DFT results

- LiBH3 (C2/m): r2SCAN magnetization M 0.00 Bohr magnetons per atom
- Ba5(BO3)3I (C2221): PBE0 calculated E_gap 6.26 eV
- Zr2Ni17 (P63/mmc): r2SCAN magnetization M 0.39 Bohr magnetons per atom
- Cr2Th3N6 (I4/mmm), (103) surface: r2SCAN γ_surf 1.56 J/m2